First-principles data

* an isolated pair of neutral N and Sc atoms, lowest electronic state found, relative to the separate atoms: scalar-relativistic LDA (remark: not checked against measurements) interaction energy ΔE_int at 0.9 Å 32.21 eV, interaction energy ΔE_int at 1 Å 15.74 eV, interaction energy ΔE_int at 1.1 Å 6.396 eV, interaction energy ΔE_int at 1.2 Å 0.860 eV, interaction energy ΔE_int at 1.3 Å -2.536 eV, interaction energy ΔE_int at 1.4 Å -4.567 eV
* tetragonal zirconium silicate (ZrSiO4) (space group I41/amd, no. 141), V_Si, ground-state structure at each charge state q: HSEsol (remark: the same atoms are lower as another defect; a doubtful state; the supercell may bias an open shell's anisotropy; not checked against measurements) strain derivative of the formation energy in charge state 0 under tensile biaxial strain in the (001) plane -99 meV/%, strain derivative of the defect formation energy for uniaxial stress along [100] (tensile strain positive), charge state 0, minimum over defect orientations -56 meV/%, maximum ∂E_form/∂ε over orientations, uniaxial tension along [100] with lateral relaxation, charge state 0 -38 meV/%